DFT results

DFT (PBEsol) run on Y,F-codoped t-ZrO2 (P42/nmc) with 6.25% Y on the cation sublattice and 3.12% F on the anion sublattice, fully relaxed Zr30Y2O62F2 supercell, one special quasi-random structure (remark: not checked against measurements) finished: theoretical bandgap energy (counting any defect levels) = 4.03 eV
DFT-LDA run on monoclinic HfO2, space group P21/c, doped with calcium (9.38% of cation sites) and containing 4.69% compensating oxygen vacancies, fully relaxed Hf29Ca3O61 supercell, one special quasi-random structure (remark: not checked against measurements) finished: theoretical bandgap energy (counting any defect levels) = 3.44 eV
DFT (PBEsol) run on Ga/Cl co-substituted anatase TiO2 with 1 Ga on the Ti sublattice and 1 Cl on the O sublattice per 16 f.u., space group P1, fully optimized lattice, most stable atomic arrangement found (remark: not checked against measurements) finished: theoretical bandgap energy = 2.18 eV
HSE06 on r2SCAN+rVV10 geometries run on HfO2 (Pbcn, SG 60) with tin at 18.8% of cation sites, fully relaxed Hf26Sn6O64 supercell, one special quasi-random structure (remark: not checked against measurements) finished: theoretical bandgap energy (counting any defect levels) = 5.72 eV